F on O's site in amorphous InGaZnO4 (at an O site originally bonded to Ga at 1.89 Å, Zn at 2.02 Å, In at 2.18 Å, Fermi level at the conduction band minimum, against ½F2 and ½O2) was studied in r²SCAN (remark: a learned potential made the glass; not checked against measurements; one site in one model), where its formation energy in charge state +1 equals -1.19 eV.
Zn(C₂H₅)(ads) on Ru(0001) was studied in RPBE//rev-vdW-DF2 (remark: the same calculation in rev-vdW-DF2 missed its lab check), where its E_f [reference phases: Zn(s), CH₄(g), H₂(g)] equals 1.02 eV.
cyclo[CH₂CH₂CHCHCH](ads) on Mo(321) was studied in optB88-vdW//rev-vdW-DF2 (remark: the same calculation in rev-vdW-DF2 missed its lab check), where its E_form using CH₄ gas and H₂ gas as references equals 3.15 eV.